First-principles data

Calculations on heavily doped β-Ga2O3 (C2/m) in which V occupies 1.67% of the Ga positions (N_V = 6.3×10²⁰ cm⁻³) (periodically repeated neutral dopants, site with 6 O neighbors, r2SCAN lattice constants of the pristine host, no SOC) with TASK on r2SCAN geometries (remark: not checked against measurements) yield a band centre of the majority-spin V d states in the conduction band above the VBM of 5.67 eV, a bottom of the majority-spin V d level in the conduction band, above the valence band edge of 5.56 eV, a top of the vanadium d level, majority spin, in the conduction band, above the valence band edge of 5.77 eV, a percent occupancy of the majority-spin V d resonant level in the conduction band of 0.0 % and a V weight of the majority-spin V d level in the conduction band of 66 %.
With TASK on r2SCAN+rVV10 geometries, we obtain for HfS2, P-3m1 phase, with 2.08% of Hf replaced by V (3.1 × 10^20 cm^-3) (layered crystal in bulk form, neutral dopant superlattice, r2SCAN+rVV10 cell parameters of the undoped host, SOC excluded) (remark: not checked against measurements) a band centre of the majority-spin V d states in the conduction band above the VBM of 2.31 eV, a bottom of the majority-spin V d level in the conduction band, above the valence band edge of 2.29 eV, a top of the vanadium d level, majority spin, in the conduction band, above the valence band edge of 2.32 eV, a percent occupancy of the majority-spin V d resonant level in the conduction band of 0.0 % and a V weight of the majority-spin V d level in the conduction band of 37 %.